[RPBE//rev-vdW-DF2] ZrI3 (space group P6_3/mcm) (remark: not checked against measurements; has imaginary modes): ΔHf(298 K) from Zr(s) and I2(g, 1 bar), harmonic approximation = -0.950 eV per atom
[rev-vdW-DF2] CHCC adsorbed on NiSi(111) exposing both Ni and Si atoms: shortest C–Si bond length between adsorbate and surface = 1.85 Å, shortest C–Ni bond length between adsorbate and surface = 2.07 Å, longest C–C bond in the adsorbed species = 1.49 Å, C–H bond distance in the adsorbate = 1.10 Å
[rev-vdW-DF2] (CH3)3CN adsorbed on Si-terminated tetragonal MoSi2(112): sum of net atomic Bader charges over the adsorbate = -1.42 e, change in work function due to adsorption of one adsorbate per 1.24 nm² = -0.52 eV, highest-frequency harmonic mode of the adsorbate = 3016 cm^-1
[r2SCAN+rVV10 on rescaled rev-vdW-DF2 geometries] I substituting for one Ir atom at a depth of 3.5 Å in Si-terminated IrSi(011), unit cell with b < a < c (remark: the same calculation in rev-vdW-DF2 missed its lab check on pure metals; a whole plane shifted sideways, so it may depend on the slab's size; metastable, as a structure with a displaced host atom lies lower): I_Ir defect formation energy with chemical potentials fixed by gas-phase HI minus ½ H2 for I and the elemental solid for Ir = 4.99 eV
[rev-vdW-DF2] Ni(CH3C(O)CHC(CH2)O)(acac) adsorbed on Ni(111), acac: acetylacetonate: sum of net atomic Bader charges over the adsorbate = -1.02 e, change in work function due to adsorption of one adsorbate per 1.32 nm² = -1.16 eV, highest-frequency harmonic mode of the adsorbate = 3060 cm^-1
[r2SCAN] quartz (SiO2) (space group P3_221), (As_Si + H_i) complex, spin state with total moment 0 μB for defect charge 0 and 1 μB for defect charge -1 (remark: it has rearranged away from the named sites; one charge is never the lowest (negative U); such values missed their lab check): reorganization energy in charge state 0, from the optimized geometry of charge state -1 = 2.65 eV
[r2SCAN+rVV10] Sc-substituted m-phase ZrO2 (P21/c) with a Sc cation fraction of 6.25% and a compensating O-vacancy fraction of 1.56%, fully relaxed Zr30Sc2O63 supercell, one special quasi-random structure: ⟨ε^S⟩, static relative permittivity = 19.3, ε_min^S (static, smallest principal value) = 16.2, intermediate principal component of the static permittivity tensor (clamped) = 20.2, highest principal component of the static clamped-strain permittivity = 21.5
[scalar-relativistic CCSD(T)] an isolated pair of neutral Al and Pt atoms, lowest electronic state found, classical scattering by the repulsive part of the potential, by centre-of-mass energy (remark: not checked against measurements): diffusion cross-section Q⁽¹⁾ at E = 100 eV = 3.90 Å², diffusion cross-section Q⁽¹⁾ at E = 300 eV = 2.43 Å²
[LC-ωPBE-D3(BJ)/SMD//B3LYP-D4] aqueous cleavage of the Si-O bond of Si(OSiH3)2(SiH3)-OSiH3 (a cluster model of silicon's native oxide) by water (helped by H3PO4), explicit solvation by 3 extra waters, 1 molar etchant, direct channel, not via an adduct (remark: this method missed its lab check; the change with temperature is unreliable): log₁₀(k_TST/s⁻¹) per bond (80 °C, [etchant] = 1 M) = -2.4, log₁₀(k_TST/s⁻¹) per bond (160 °C, [etchant] = 1 M) = -1.7
[HSE06] O2 as a molecular interstitial in a low-density model of amorphous InGaZnO4 at 5.24 g/cm³, adjacent to a void, where the charge 0 state is a triplet O2 molecule with no metal bound to either O (remark: a learned potential made the glass; not checked against measurements, and a related check on crystals missed; one site in one model; includes a lasting rearrangement of the glass): transition level (2-/0) below Ec = 0.67 eV, acceptor level (1-/0) below Ec = 0.38 eV, double acceptor level (2-/1-) below Ec = 0.95 eV
[ωB97M-V/SMD//B3LYP-D4 with no outer waters and a literature proton hydration energy] aqueous equilibrium [Ti(OH)4(H2O)2] + H3P2O7⁻ + H⁺ ⇌ [TiO(H2P2O7)(H2O)3] + 2 H2O, ligand, in any protonation state: pyrophosphate (remark: not checked against measurements, and ωB97M-V/SMD's mean absolute error on binding constants is 8.1 log units): decimal logarithm of the equilibrium constant K at 25 °C = 15.6, standard-state reaction Gibbs free energy (25 °C) = -88.8 kJ mol⁻¹
[ωB97X-D3(BJ)] transition state of the gas-phase reaction Ru(EtCp)(dmpd) + Si(NH2)4 → Ru(NHSi(NH2)3)(EtCp) + Hdmpd, singlet path; second reactant: a molecular model of an amino group; surface modeled: silicon nitride; Hdmpd: 2,4-dimethyl-1,3-pentadiene, dmpd: 2,4-dimethylpentadienyl: imaginary frequency magnitude = 1351 cm^-1, sum of Hirshfeld charges on the atoms of the first reactant = 0.09 e
[rev-vdW-DF2//r2SCAN+rVV10] dicobalt hexacarbonyl tert-butylacetylene adsorbed on β-Si3N4(0001) with 6.0 OH and 6.0 NH per nm², coverage 0.67 per nm², intact (remark: not checked against measurements; the surface is metastable, as it has a lower form): E_slab+ads − E_slab − E_ads,free = -0.67 eV
[rev-vdW-DF2] the reaction Ir(acac)(CO)2* → Ir(CO)2* + acac* on Ir(211), acac: acetylacetonate (remark: this method puts whole depositions too far uphill): energy of reaction with all species adsorbed separately = -0.71 eV
[r2SCAN+rVV10] B- and P-doped silica glass with B:P:Si = 3:2:14 (simulated as Si28B6P4O75), one Cl2 molecule, TS, one cell's bottleneck, 11 Si/2 B/1 P/14 O ring, center 1.82 Å from nearest pristine-glass atom, min. contact 2.68 Å (Cl–O) (remark: the glass is a bond-switching model): harmonic wavenumber ν̃ of the highest-frequency guest mode in a rigid glass matrix = 570 cm^-1, harmonic wavenumber ν̃ of the 2nd highest guest mode in a rigid glass matrix = 210 cm^-1, harmonic wavenumber ν̃ of the 3rd highest guest mode in a rigid glass matrix = 150 cm^-1, 4th largest harmonic wavenumber of the guest species with the host immobilized = 120 cm^-1, 5th largest harmonic wavenumber of the guest species with the host immobilized = 80 cm^-1
[detailed balance with unit sticking on r2SCAN+rVV10//rev-vdW-DF2] Al(CH3CH(CH3)O)(N(CH3)2)2 adsorbed on Al-terminated γ-TiAl(110) (remark: the same calculation in rev-vdW-DF2 missed its lab check on binding energies; the slab's lower magnetic state isn't used): log10 of the rate constant for desorption in s⁻¹ at 200 °C = -13.3, log10 of the rate constant for desorption in s⁻¹ at 300 °C = -7.2, log10 of the rate constant for desorption in s⁻¹ at 400 °C = -3.0
[ωB97X-D3(BJ)] gaseous SnCl3(OH)⁺, doublet, cation of: trichloro(hydroxo)tin: minimum center–ligand bond length r(Sn–Cl) = 2.227 Å, max. central atom-ligand distance d(Sn-Cl) = 2.320 Å, Sn-O internuclear distance = 2.051 Å, θ_min(Cl–Sn–Cl) = 115 °, maximum bond angle θ(Cl-Sn-Cl) = 122 °, smallest Cl–Sn–O valence angle = 69 °
[HSE06] a Si dangling bond (backed by three O) near the interface of SiO2 on Si(001), 3.1 Å into the amorphous SiO2 from interface 1, total charge 0, reaction: Si• + H2 → Si-H + H (remark: one path at one site in one model; the products have a lower arrangement; this method missed its lab check): EFS relative to neutral DB + H2(g) = 0.26 eV
[r2SCAN ΔSCF on r2SCAN+rVV10 geometries] pristine NiAl(110), Cl atom (bonded to In) of intact adsorbed InCl3, 1.08 nm⁻² coverage (remark: not checked against measurements; a charge-transfer final state, so the main line may lie higher): Cl 2p3/2 BE shift (after adding the work function of the surface without adsorbates, reference: Cl attached to In in InCl3 vapor) = -3.02 eV, Cl 2p3/2 final-state shift (screening part only) vs. In-bonded Cl in InCl3(g), after adding the adsorbate-free surface work function = -1.89 eV
[r2SCAN + Boltzmann transport] clean HfSi(010) surface (FeB-type structure), primitive surface unit cell (remark: this method missed its lab check on pure metals): complement of the specularity parameter, 1 - p (0 for specular scattering) = 0.337, resistivity size-effect coefficient per surface, Δρ × t, thick-film limit, average over current directions = 22.08 μΩ cm nm, (ρ − ρ_bulk)·d per surface of a thick film, current parallel to [001] = 26.41 μΩ cm nm, (ρ − ρ_bulk)·d per surface of a thick film, current parallel to [100] = 17.61 μΩ cm nm, pre-relaxation diffuseness 1 - p of electron scattering (0 if perfectly specular) = 0.340, thickness-normalized surface resistivity contribution, Δρ·t per surface, thick film, hypothetical perfectly diffuse surface = 65.42 μΩ cm nm
[r2SCAN+rVV10] pristine RuAl(110), S atom (bonded to 2 C, and to Ru and Al of the surface) of intact adsorbed thiophene, 1.00 nm⁻² coverage (remark: at best metastable, as a reacted form is lower): distance from S to its nearest bonded C neighbour = 1.87 Å, max. S-C bond distance = 1.93 Å, d(S–Ru_surf) = 2.34 Å, d(S–Al_surf) = 2.45 Å, height above the topmost non-hydrogen atom of the adsorbate-free surface = 2.0 Å
[r2SCAN] 2H-MoS2, (O_S + V_Mo) complex, 2H structure, lattice parameters fixed at measured values, net charge -2: average partial charge from Bader analysis of 2 sulfur atoms 3.3 Å away from the defect center = -0.68 e, atoms-in-molecules (AIM) charge of one sulfur atom 3.4 Å from the defect's center = -0.60 e, Bader charge on a single Mo atom at 3.4 Å from the defect centre, the lower of 2 distinct values there = 1.19 e, q_Bader(Mo) for one atom 3.4 Å from the defect center (higher of 2 distinct values at this distance) = 1.34 e, average partial charge from Bader analysis of 2 sulfur atoms 4.0 Å away from the defect center = -0.65 e, Bader charge on a single Mo atom at 4.2 Å from the defect centre, the lower of 2 distinct values there = 1.21 e
[HSE06] Nb2CS MAX phase, r2SCAN-optimized geometry: vF (Fermi-surface average) = 6.81 ×10⁵ m/s
[r2SCAN] Cu self-diffusion along the coincidence interface of Cu(111) with Ti(0001), heterointerface cell of 4:3 surface cells at 30°, Ti lattice strained to fit by -0.6% and -0.6% (remark: this method missed its lab check; an idealized interface; metastable, as the host can rebuild around the defect; may depend on the cell's width): activation energy in the easiest direction minus the bulk value = -0.57 eV
[r2SCAN+rVV10] bare (110) face of molybdenum, bis(ethylcyclopentadienyl)ruthenium adsorbed on a full inhibitor layer of aniline (bound by aniline → C6H6N* + ½ H2; 2.6 per nm²), slab cell with a surface area of 1.54 nm²: shortest H···H distance between the molecule and an inhibitor = 2.12 Å, precursor Ru height above the top non-hydrogen atom of the undisturbed layer = 4.6 Å, Bader charge of the adsorbate = 0.00 e
[DD-PBE0 on HSE06 geometries] diamond cubic Si, (Sb_Si + C_i) complex, charge +2, spin 1/2, about Cs symmetry, nucleus: Si with 4 Si at 2.33 to 2.36 Å, 3.36 Å from the atom with the most spin, mean of 2 alike (remark: the isotropic part lacks core polarization): isotropic HFCC of ²⁹Si = -14.9 MHz, silicon-29 dipolar hyperfine coupling constant (A∥ − A_iso)/2 = -4.88 MHz
[ωB97M-V//PBE0-D3(BJ)] gas-phase reaction SiH2(OH2) → SiH2 + H2O (remark: not checked against measurements): bond-breaking enthalpy at 298 K = 62.0 kJ mol⁻¹, ΔG (298 K, 1 bar) = 26 kJ mol⁻¹, ΔG (500 K, 1 bar) = 2 kJ mol⁻¹, ΔG (700 K, 1 bar) = -21 kJ mol⁻¹
[PBEsol on HSE06 geometries] amorphous SiO2 on (-201) β-Ga2O3, mean line of the regular Si atoms inside the amorphous SiO2 in a stack (remark: one small model of the interface; the frozen core made Si's shifts 12% too large in test molecules): standard deviation of the initial-state Si 2p core-level shift across atoms = 0.14 eV
[PBEsol on r2SCAN+rVV10 geometries] Y_Hf + V_O complex at the (100)-plane 180° domain wall in Pca2₁ orthorhombic HfO2, tetragonal distortion in phase across the boundary, polar layers not offset, net charge +1, pair at nonpolar parent coordinates (0, 0, 0) and (0.25, -0.25, 0.25), O site of coordination number 3, 51 Å² of boundary per pair (remark: not checked against measurements; the defect changes its form as the wall passes; a layer can be half reversed, so the wall's places are only nominal; the wall slides freely from some places; the fixed cell favours places midway through a step; the wall is held partway through a step, so it depends on the defects' spacing; uncorrected for its images' field, which can attract the wall): binding energy of the defect to the domain wall, positive for attraction = 0.437 eV
[PBE0-D3(BJ)//ωB97M-V] gas-phase reaction Ge(OEt)2 → GeH(OEt) + MeCHO (remark: not checked against measurements; the saddle lies below the separated products): one-step enthalpic barrier at 298 K = 136.2 kJ mol⁻¹
[LAK on r2SCAN geometries] amorphous In-Ga-Zn oxide (In:Ga:Zn = 1:1:2), O atom (bonded to 1 In, 1 Ga and 1 Zn; 3.29 Å from the defect) at an O vacancy (charge 0; the missing O was bonded to 1 In, 1 Ga and 2 Zn; nearest metals In at 1.5 Å, Zn at 2.2 Å, Zn at 2.3 Å, Ga at 2.7 Å and Zn at 3.5 Å) (remark: such values missed their lab check; a learned potential made the glass; the sign means little, as η is near 1): oxygen-17 quadrupolar coupling C_Q = -2.70 MHz
[r2SCAN+rVV10//rev-vdW-DF2] CH3CHO on the (0001) surface of cobalt (remark: the same calculation in rev-vdW-DF2 missed its lab check on binding energies): Gibbs adsorption energy within the harmonic approximation at 200 °C and 10 Pa = 0.07 eV, Gibbs adsorption energy within the harmonic approximation at 300 °C and 10 Pa = 0.34 eV, Gibbs adsorption energy within the harmonic approximation at 400 °C and 10 Pa = 0.60 eV